CaYCu2Ga4(110) surface in Amm2, 8.9 Å film by LDA (remark: doubtful) => average DOS within approximately ±0.2 eV of the Fermi level 0.408 states/eV per atom
Au2Zn2In(100) surface in I4/mmm, 9.2 Å film by HSE06 => average DOS within approximately ±0.2 eV of the Fermi level 0.281 states/eV per atom
Zr3Sn in Cmcm, (001) surface, 5.1 Å film by HSE06 => average DOS within approximately ±0.2 eV of the Fermi level 0.788 states/eV per atom
CoCu3 in C2/m by r2SCAN => average DOS within approximately ±0.2 eV of the Fermi level 0.451 states/eV per atom, average Fermi velocity 5.066 10⁵ m/s, DOS spin polarization near EF -38.73 %, maximum spin magnetic moment on a single atom 1.941 μ_B
Co3Ga2Al in P4/mmm by r²SCAN+rVV10 => average DOS within approximately ±0.2 eV of the Fermi level 0.539 states/eV per atom
Cr8Rh(101) surface in I4/mmm, 8.1 Å film by PBEsol => average DOS within approximately ±0.2 eV of the Fermi level 1.159 states/eV per atom
Zr2Ni2In(110) surface in Cmmm, 15.0 Å film by PBEsol => average DOS within approximately ±0.2 eV of the Fermi level 0.842 states/eV per atom
In2GeSTe2(110) surface in I4mm, 11.8 Å film by HISS (remark: doubtful) => average DOS within approximately ±0.2 eV of the Fermi level 0.208 states/eV per atom
MoCo3 in Pmmn by HSE06 => average DOS within approximately ±0.2 eV of the Fermi level 0.502 states/eV per atom, DOS spin polarization near EF -30.73 %, maximum spin magnetic moment on a single atom 1.844 μ_B
MgAuSb(110) surface in F-43m, 11.4 Å film by r²SCAN+D3(BJ) => average DOS within approximately ±0.2 eV of the Fermi level 0.201 states/eV per atom
Zr6CO2, (10-10) film, about 15 Å thick (on the ordered crystal's own axes), with Se for the outermost O by r2SCAN => average DOS within approximately ±0.2 eV of the Fermi level 0.787 states/eV per atom
Sc2RuBi(110) surface in P4/mmm, 6.9 Å film by PBEsol (remark: doubtful) => average DOS within approximately ±0.2 eV of the Fermi level 0.756 states/eV per atom
V4Mo5(110) surface in C2/m, 14.9 Å film by vdW-DF2 => average DOS within approximately ±0.2 eV of the Fermi level 0.855 states/eV per atom
ScAu8Ag2(100) surface in C2/m, 14.3 Å film by PBEsol => average DOS within approximately ±0.2 eV of the Fermi level 0.297 states/eV per atom
Ta5W4Ru, (110) surface slab, about 9 Å thick, with Cu for the outermost Ru by PBEsol => average DOS within approximately ±0.2 eV of the Fermi level 0.791 states/eV per atom
Ti2CoIn in C2/m by HSEsol => average DOS within approximately ±0.2 eV of the Fermi level 0.575 states/eV per atom
TaNbSn in I4mm by HISS+SOC => average DOS within approximately ±0.2 eV of the Fermi level 0.326 states/eV per atom, average Fermi velocity 5.487 10⁵ m/s
IrNiCu2(110) surface in P4mm, 3.7 Å film by HSE06 => average DOS within approximately ±0.2 eV of the Fermi level 0.398 states/eV per atom, DOS spin polarization near EF -31.23 %, maximum spin magnetic moment on a single atom 1.121 μ_B
ThCr2Si2-type SrRh2As2(101) surface, 15.2 Å film by r2SCAN => average DOS within approximately ±0.2 eV of the Fermi level 0.401 states/eV per atom
HfRuPdGa(100) surface in I-4m2, 6.3 Å film by HSE06 => average DOS within approximately ±0.2 eV of the Fermi level 0.506 states/eV per atom
MoAl2(001) surface in Cmcm, 11.0 Å film by HSE06 => average DOS within approximately ±0.2 eV of the Fermi level 0.424 states/eV per atom
trinickel aluminide(100) surface in Pmmn, 8.1 Å film by HSE12s => average DOS within approximately ±0.2 eV of the Fermi level 0.545 states/eV per atom
Ni3Sn-type Ti3In by PBEsol => average DOS within approximately ±0.2 eV of the Fermi level 0.941 states/eV per atom
Zn4Ga5Al2(001) surface in C2/m, 12.1 Å film by LDA => average DOS within approximately ±0.2 eV of the Fermi level 0.369 states/eV per atom